Fe2Ir in C2/m, (110) surface, 10.5 Å film by HISS -> work function 4.1 eV
O₂Zr₃, (10-11) film, ≈12 Å thick, Zr → Sn substitution at the outermost Zr sites by HSE06 (remark: doubtful: this k-mesh is coarse for a metal) -> work function 3.6 eV
Au₄La in I4/mmm, No. 139, (0 0 1) surface, 9.7 Å slab by r2SCAN -> work function 3.8 eV
platinum digermanide (PtGe₂), (110) film, ≈11 Å thick, Pt → Ir substitution at the outermost Pt sites by PBEsol -> work function 4.7 eV
Au₃In₃Sn₂ in Pmm2, No. 25, (1 1 0) surface, 9.5 Å slab by PBEsol -> work function 4.4 eV
Ag₂RhZr in I4/mmm, No. 139, (1 0 0) surface, 7.6 Å slab by SG4 -> work function 4.1 eV
ScSiY in I4/mmm, No. 139, (1 0 0) surface, 4.2 Å slab by r2SCAN+D3(BJ) -> work function 3.1 eV
Mg3Ir2RhIn3 in P-62m, (10-10) surface, 13.2 Å film by SCAN+rVV10 -> work function 4.3 eV